intermetallic V2CrMn3 (R-3m, no. 166)
functional: PET-OMat-S (machine-learned potential)
remark: without LO-TO splitting
highest Γ-point phonon frequency: 406 1/cm

MoRuAl (P-6m2)
functional: DFT-PBEsol
remark: without LO-TO splitting
highest Γ-point phonon frequency: 391 1/cm

cesium tantalum fluoride CsTaF3 (P63/mmc, no. 194)
functional: PET-MAD-S 1.6 (machine-learned potential)
remark: without LO-TO splitting
highest Γ-point phonon frequency: 413 1/cm

Y2Zn2In (P4/mbm)
functional: PET-OMat-S (machine-learned potential)
remark: without LO-TO splitting
highest Γ-point phonon frequency: 206 1/cm